* Sb2Se3, sheet: PBEsol calculated largest Eg near the Fermi energy 0.716 eV, calculated gap between the highest occupied and lowest unoccupied levels 0.716 eV
* TiNb5Cr2C4 (Pm, no. 6): PBEsol density 7.342 g/cm3, mean nearest-neighbor separation 2.090 Å, a-axis length 4.802 Å, lattice parameter b 3.036 Å, c lattice constant 10.31 Å, β (conventional cell) 90.18 deg
* Al5P4As (R3m), neutral Al vacancy (site 3 of 5), 30-atom cell: LDA (remark: doubtful: the moment doesn't fit the electron count, so bands are partly filled on this k-mesh) M_tot per cell 0.686 μB, maximum atom-resolved spin moment 0.151 μB
* Al2B4P3N3 (C2): r2SCAN (remark: doubtful) electronic density of states near the Fermi level (within about 0.4 eV) 0.176 states/eV per atom
* In2AlAs2Sb (Imm2), (100) surface, 8.7 Å film: RPBE (remark: doubtful: it includes the strain energy of another functional's geometry) specific surface energy 0.34 J m⁻²
* TiAsCl, neutral Cl vacancy (V_Cl) in a sheet, cell size N_atoms = 36: PBEsol (remark: doubtful) work function 4.29 eV
* InGa3Se3S (P3m1, no. 156): PBE+D3(BJ) calculated largest Eg near the Fermi energy 0.783 eV, calculated gap between the highest occupied and lowest unoccupied levels 0.783 eV
* K4NaCl5 (C2/m): HSE06 calculated electronic band gap 6.34 eV
* MgZnO2 (R3m): r2SCAN calculated largest Eg near the Fermi energy 2.216 eV, calculated gap between the highest occupied and lowest unoccupied levels 2.216 eV; vs measured: Mg0.5Zn0.5O (alloy): band gap 4.5 eV (film, metastable solid solution)
* YOI (yttrium oxyiodide) (P4/nmm, no. 129): PBE+D3(BJ) calculated electronic band gap 3.43 eV
* NbMoCr2N2 (P4mm, no. 99), (110) face, thickness t = 4.2 Å: LDA (remark: doubtful) work function 4.13 eV
* SnGe15 (P3m1, no. 156), neutral Sn self-interstitial (Sn_i), cell size N_atoms = 48: PBE calculated gap between the highest occupied and lowest unoccupied levels 0.000 eV
* InGaSeTe (Cm, no. 8), 2D form, number of layers: 3: LDA (remark: doubtful) E_vac − E_CBM 4.83 eV
* SiO2 (silica), (0001)-oriented film, about 7 Å thick, with selenium in place of the outermost oxygen: HSE06@PBE calculated minimum direct band gap 3.527 eV
* In2AlPAs2 (Cm, no. 8): PBE softest optical mode frequency at q = 0 (negative if unstable) 59.15 cm⁻¹
* α-molybdenum trichloride (C2/m, no. 12), 2D form, number of layers: 2: rev-vdW-DF2 net spin moment 0.25 μB/atom